Calculated properties

[r2SCAN+rVV10] AgGaS2(101) (I-42d) with a NaCl(110) (Fm-3m) overlayer: work of separation per unit area = 0.387 J/m², shortest distance across the interface = 2.64 Å, interfacial dipole = -0.680 eV
[r2SCAN+rVV10] K2Se(110) (Fm-3m) with a LiBr(110) (Fm-3m) overlayer, fit 2: work of separation per unit area = 0.617 J/m², shortest distance across the interface = 2.49 Å, interfacial dipole = 0.697 eV
[r2SCAN+rVV10] W(110) on Ta-ended TaN(0001) (tungsten carbide structure): interface separation energy = 6.88 J/m², adhesion energy W_ad (capped at twice the metal's surface energy) = 6.88 J/m², Young's contact angle = 40.7 deg, interface spacing = 2.38 Å
[r2SCAN+rVV10] BaZrO3(100) (Pm-3m) with a MnSb(10-10) (P63/mmc) overlayer, fit 2 (remark: this method failed a lab check: work of separation): work of separation per unit area = 0.471 J/m²
[r2SCAN+rVV10] XeF2(110) (I4/mmm) with a SrF2(110) (Fm-3m) overlayer, fit 3: work of separation per unit area = 0.244 J/m², shortest distance across the interface = 2.80 Å, interfacial dipole = 0.0961 eV
[r2SCAN+rVV10] P63mc GaN(11-20) on I41/amd TiO2(101), fit 2: work of separation per unit area = 0.875 J/m², shortest distance across the interface = 1.92 Å, interfacial dipole = 0.187 eV
[r2SCAN+rVV10] bilayer GaSe (space group 194) (remark: this method failed a lab check: work of separation): separation energy per unit area = 0.239 J/m²
[r2SCAN+rVV10] Dy2O2Te(102) (I4/mmm) with a GaGeTe(0001) (R-3m) overlayer: work of separation per unit area = 0.355 J/m², shortest distance across the interface = 3.49 Å, interfacial dipole = 0.375 eV
[r2SCAN+rVV10] AgTcO4(001) (I41/a) with a ZnS(110) (F-43m) overlayer, fit 2: work of separation per unit area = 0.569 J/m², shortest distance across the interface = 2.10 Å, interfacial dipole = -0.0381 eV
[r2SCAN+rVV10] Sm2O2S(0001) (P-3m1) with a MgBr2(0001) (P-3m1) overlayer, fit 2: work of separation per unit area = 0.236 J/m², shortest distance across the interface = 3.10 Å, interfacial dipole = -0.224 eV
[r2SCAN+rVV10] Cu3PSe4(110) (Pmn21) with a Sn(110) (I41/amd) overlayer (remark: this method failed a lab check: work of separation): work of separation per unit area = 0.571 J/m²
[r2SCAN+rVV10] CaZn2P2(0001) (P-3m1) with an InSe(0001) (R3m) overlayer: work of separation per unit area = 0.449 J/m², shortest distance across the interface = 2.77 Å, interfacial dipole = -0.579 eV
[r2SCAN+rVV10] CsHgF3(100) (Pm-3m) with an AlF3(10-14) (R-3c) overlayer: work of separation per unit area = 0.982 J/m², shortest distance across the interface = 1.77 Å, interfacial dipole = 3.09 eV
[r2SCAN+rVV10] MgO(100) (Fm-3m) with a Gd2BiO2(001) (I4/mmm) overlayer, fit 2 (remark: this method failed a lab check: work of separation): work of separation per unit area = 0.316 J/m²
[r2SCAN+rVV10] Pd(111) on a ZrO2(001) (tetragonal zirconia type) substrate (remark: this method failed a lab check: a work of adhesion's change between two substrates): interface separation energy = 1.22 J/m², adhesion energy W_ad (capped at twice the metal's surface energy) = 1.22 J/m², Young's contact angle = 111 deg
[r2SCAN+rVV10] P6/mmm BaAg5(0001) on Fm-3m PtIn2(111): work of separation per unit area = 1.64 J/m², shortest distance across the interface = 2.62 Å, contact potential difference Φ(BaAg5) − Φ(PtIn2) = -0.208 eV
[r2SCAN+rVV10] F-43m ZnSe(111)A on P63mc ZnS(0001)B, fit 2: work of separation per unit area = 1.99 J/m², shortest distance across the interface = 2.32 Å, interfacial dipole = -0.455 eV
[r2SCAN+rVV10] Pm-3m LuMg(100) on P63mc GaN(10-10), fit 2 (remark: this method failed a lab check: work of separation): work of separation per unit area = 2.90 J/m²
[r2SCAN+rVV10] Li2O(111) (Fm-3m) with an AlN(0001)A (P63mc) overlayer, fit 2: work of separation per unit area = 3.02 J/m², shortest distance across the interface = 1.91 Å, interfacial dipole = 3.17 eV
[r2SCAN+rVV10] BeO(10-10) (P63mc) with an IrO2(101) (P42/mnm) overlayer (remark: this method failed a lab check: work of separation): work of separation per unit area = 2.09 J/m²
[r2SCAN+rVV10] HfO2(001) (P42/nmc) with a SrCl2(111) (Fm-3m) overlayer: work of separation per unit area = 0.479 J/m², shortest distance across the interface = 2.68 Å, interfacial dipole = -0.397 eV
[r2SCAN+rVV10] Cr(110) on a N-ended TaN(11−21) (ε-TaN type) substrate: interface separation energy = 3.66 J/m², adhesion energy W_ad (capped at twice the metal's surface energy) = 3.66 J/m², Young's contact angle = 80.4 deg, interface spacing = 0.920 Å
[r2SCAN+rVV10] BeO(10-10) (P63mc) with a SrZnF4(101) (I41/a) overlayer: work of separation per unit area = 1.44 J/m², shortest distance across the interface = 1.58 Å, interfacial dipole = -0.773 eV
[r2SCAN+rVV10] AlN(11-20) (P63mc) with a Nb5Se4(100) (I4/m) overlayer (remark: this method failed a lab check: work of separation): work of separation per unit area = 0.204 J/m²